Simulation summary

| Crystal | Symmetry | System | Theory | Remark | Result |
|---|---|---|---|---|---|
| α-N4Si3 | #159 | substitutional manganese on the silicon site (Mn_{Si}), 6c site (0.08, 0.51, 0), most favorable growth conditions for this defect | r2SCAN with HSE06 band edges | further charges may be stable | formation energy with the Fermi level at midgap 1.84 eV |
| SrSF | Cmce | interstitial H, in the growth that favours it most | r2SCAN with HSE06 band edges | - | formation energy with the Fermi level at midgap 1.10 eV |
| RbTi2Br9 | P2/c | Sr on Rb's site | r2SCAN+rVV10 with HSE06 band edges | further charges may be stable | (+1/0) defect level above the top of the valence band 1.83 eV; (+1/0) defect level below the bottom of the conduction band 0.86 eV |
| CdCuGaS3 | #8 | substitutional fluorine on the sulfur site (F_{S}), 2a site at (0.51, 0, 0.23) | HSE | - | (+1/0) defect level above the top of the valence band 1.39 eV; (+1/0) defect level below the bottom of the conduction band 0.02 eV |